Simulation summary

1. H/Si(110) (1 ML, one H on each top Si), surface Si atom (bonded to Si, and to 3 F of the adsorbate; 2.3 Å above the adsorbate-free surface's top heavy atom) beside reacted ClF3 (split into Cl (on Si) and 3 × F (on Si)), at a coverage of 0.80/nm²: PBEsol ΔSCF on r2SCAN+rVV10 geometries (remark: other products may be lower) Si 2p3/2 BE (vs. E_vac of the adsorbate-free surface, one-point calibration to experiment) 107.30 eV, XPS chemical shift of Si 2p3/2 from the substrate component 3.28 eV